DFT-HSE06 predicts that AsAu₈Cs₂P₃Rb₂ in C222 (remark: doubtful: it includes the strain energy of another functional's geometry) has a mixing enthalpy with respect to I4̄m2 RbCsAu₄P₂ and I4̄m2 RbCsAu₄As₂ of 0.770 meV/atom.